Compound; Symmetry; System; Functional; Remark; Calculated band gap [eV]; expt.
ε-iron monosilicide; -; (111) plane strained biaxially by -0.5%; HSE; doubtful: the step to a band edge, which was taken from another method's bands, may not hold here; 1.42; unstrained FeSi (ε, B20, P213): band gap 0.06 eV
AlPt2Co; No. 156; P = 10 GPa; GGA-PBE; -; 0.00; -
cubic antiperovskite SnCa3O; -; +2.25% [001]/[110] shear strain; AM05; -; 0.00; -
AlGaMg3O6; No. 160; ε_[0001] = +0.5%, uniaxial; r²SCAN; -; 3.78; -